We ran scalar-relativistic ωB97M-V on an isolated system of one neutral fluorine atom and one neutral silicon atom (lowest electronic state found, unrestricted calculation) (remark: unlike r2SCAN's) and found that its twice the total spin projection (2S_z) at 0.125 Å is 1.